DFT results

## P_Si–H complex near the interface between SiO2 and the polar faces of 4H-SiC, 0.8 Å into the 4H-SiC from interface 1, the Si face, (0001), of 4H-SiC against SiO2
DFT (r2SCAN) results
remark: one site in one model; its depth differs with its charge; not checked against measurements
binding energy (bound if positive) versus interstitial H at a depth of 7.0 Å in 4H-SiC, Fermi energy at the CBM of 4H-SiC: 1.19 eV